DFT results

DFT (PBEsol) run on CuAuCa2P2 (space group P-6m2), -1% isotropic strain within the (10-10) plane finished: lowest optical phonon at the zone centre (negative if imaginary) = 64.92 cm⁻¹
DFT (PBEsol) run on Al3AgTi4 (space group I4/mmm) finished: formation energy = -0.32 eV per atom
DFT (PBEsol) run on SrTe2 (space group I4/mcm) finished: elastic constant C44 = 21.73 GPa, Poisson's ratio (Hill average) = 0.264, longitudinal speed of sound in a polycrystal = 3.370 km/s, transverse speed of sound in a polycrystal = 1.909 km/s, elastic Debye temperature = 196.2 K
DFT (r2SCAN) run on Pb5GeSe6 (space group C2/m) finished: mean distance from the Ge site to its 6 nearest neighbours = 2.911 Å